Simulation summary

Within PBEsol, CdZnSi2O6 [R3] (ε_[1-100] = +1.5%, uniaxial) is found to have a unit-cell edge length c of 14.45 Å, a mass density of 5.576 g/cc, a ⟨dNN⟩ of 1.841 Å, a smallest first-neighbour distance of zinc of 1.956 Å, a maximum first-shell Zn–neighbour separation r_max of 1.968 Å and an average strain perpendicular to the loading direction of -0.445 %. Within r2SCAN, beta-tridymite silicon dioxide (ε_[11-20] = +1.2%, uniaxial) is found to have a unit-cell edge length c of 8.521 Å, a mass density of 1.960 g/cc, a ⟨dNN⟩ of 1.604 Å, a smallest first-neighbour distance of oxygen of 1.603 Å, a maximum first-shell O–neighbour separation r_max of 1.607 Å and an average strain perpendicular to the loading direction of -0.398 %. Experiment gives unstrained SiO2 (high tridymite (hexagonal, Z = 4), P63/mmc) a density of 2.19 g/cm³ (above 420 C, crystallographic). Experiment gives unstrained SiO2 (tridymite, P63/mmc) a = 5.046, c = 8.256 Å. Within PBE, VMoN2 [P-6m2] (ε_[11-20] = +0.5%, uniaxial) is found to have a unit-cell edge length c of 5.470 Å, a mass density of 7.670 g/cc, a ⟨dNN⟩ of 2.112 Å, a smallest first-neighbour distance of nitrogen of 2.098 Å, a maximum first-shell N–neighbour separation r_max of 2.160 Å and an average strain perpendicular to the loading direction of -0.097 %. Within PBE, RuNiCu [I4mm] (ε_[100] = +1%, uniaxial) is found to have a unit-cell edge length c of 10.99 Å, a mass density of 9.987 g/cc, a ⟨dNN⟩ of 2.545 Å, a smallest first-neighbour distance of copper of 2.564 Å, a maximum first-shell Cu–neighbour separation r_max of 2.689 Å and an average strain perpendicular to the loading direction of -0.369 %.